Calculated properties

r2SCAN predicts that Cu2U3S7 (space group P63) has a heat of formation of -1.49 eV atom⁻¹.
r2SCAN + SOC predicts that cubic V6FeIn (space group Pm-3) has a V orbital magnetic moment (spin quantization axis along a) of -0.010 Bohr magnetons and a Fe orbital magnetic moment (spin quantization axis along a) of 0.037 Bohr magnetons.
r2SCAN predicts that cubic Fe2TaSn (space group Fm-3m) has a Fermi-level DOS including spin-orbit effects of 0.31 per eV per atom.
r2SCAN gives SrMg2InSn (space group I4mm) an unscreened plasma frequency of 4.05 eV, a Fermi velocity vF (rms) of 8.66 ×10⁵ m/s, a ρλ of 26.6 ×10⁻¹⁶ Ω m², a minimum unscreened plasma frequency of 2.70 eV, a highest plasma frequency ωp in any direction of 4.58 eV and an electrical resistivity times electron mean free path (ρ·λ) for transport along the best axis of 21.1 ×10⁻¹⁶ Ω m².
r2SCAN predicts that orthorhombic Cu4Ag (space group Pmmn) has a mean Bader basin volume V_Bader of Cu of 11.7 Å^3 and a mean Bader basin volume V_Bader of Ag of 16.7 Å^3.
r2SCAN gives tetragonal Y2TiIr3Si4 (space group P-4m2) a Fermi-level DOS including spin-orbit effects of 0.59 per eV per atom and a cohesion energy calculated with SO coupling of 6.08 eV atom⁻¹.
r2SCAN gives orthorhombic TiSi2O6 (space group Pbca) an E_hull of 57 meV per atom, an energy of cohesion of 6.52 eV atom⁻¹ and a theoretical density of 2.62 g/cm³.
r2SCAN gives Ag2Zn3Al (space group C2/c) a principal component of the electric field gradient at the silver site of -1.31 ×10²¹ V/m², an asymmetry parameter η of the Ag EFG tensor of 0.58, a principal component of the electric field gradient at the aluminum site of 0.76 ×10²¹ V/m², an asymmetry parameter η of the Al EFG tensor of 0.67, a size of the Al NMR quadrupolar coupling CQ of 2.71 MHz and a max. NQR freq. (Al) of 0.757 MHz.
r2SCAN predicts that triclinic Na3SrB5O10 (space group P-1) has a hole effective mass at 3° from the normal to the ac plane of 5.3 m₀, a hole mass mh at 18 degrees from [101] of 22 m₀ and a hole mass mh at 2 degrees from [10−1] of 38 m₀.
r2SCAN predicts that monoclinic Sc6C2ON2 (space group C2/m) has a solar absorptance αs (opaque) of 65 %, a visible light transmission (VLT) through a 10 nm film of 44 %, a bandwidth of hyperbolic dispersion of 0.00 eV and a mean interband ε″ (800–2500 nm) of 8.7.
r2SCAN+rVV10 predicts that tetragonal SrThP2S8 (space group P4_2/mbc) has a size of the Th NMR quadrupolar coupling CQ of 778 MHz, a max. NQR freq. (Th) of 233 MHz, a principal component of the electric field gradient at the phosphorus site of -1.83 ×10²¹ V/m² and an asymmetry parameter η of the P EFG tensor of 0.39.
r2SCAN gives tetragonal ZrRh4Zn2Si (space group P4/mmm) a mean interband ε″ (800–2500 nm) of 30.